{"compound": "monoclinic HfPtSe4 (hafnium platinum selenide)", "space_group": "P2/m", "method": "r2SCAN+rVV10", "effective mass of electrons [mₑ]": 0.33}
{"compound": "tetragonal HfSnSi2O8", "space_group": "I-4m2", "system": "-1.5% uniaxial deformation along [001]", "method": "DFT (PBEsol)", "effective mass of electrons [mₑ]": 0.42}